According to DFT-LDA, BaMn2As2 in I4/mmm (+1% biaxial strain in the (001) plane, other dimensions held) (remark: doubtful) has a mean density of states in a window of roughly ±0.2 eV centred on E_F of 0.318 states/eV per atom.
At the PET-MAD-S 1.6 (machine-learned potential) level, Ga4InAs2Sb3 in R3m shows a lowest optical phonon frequency at Γ (imaginary shown as negative) of 32.28 cm⁻¹.
At the DFT-LDA level, SiCO4 in Cmmm shows an average electron effective mass of 0.52 m₀.
According to mBJ, NaCuSe in P4/nmm (+2.4% biaxial strain in the (110) plane, other dimensions held) has a calculated smallest direct gap of 1.194 eV.